Calculated properties

Q: What does r2SCAN give for Al3 C3 Ta4 Zr2 in C2/c?
A: The avg. Bader charge (Zr) is 1.58 e, the avg. Bader charge (Ta) is 1.01 e, the avg. Bader charge (Al) is -0.39 e and the avg. Bader charge (C) is -2.00 e.

Task: estimate the r2SCAN+rVV10 result for Au2 Si1 Te3 in Cc.
Answer: C11 45.5 GPa, C12 15.2 GPa, C13 13.0 GPa, C22 66.8 GPa, C23 33.3 GPa and C33 57.9 GPa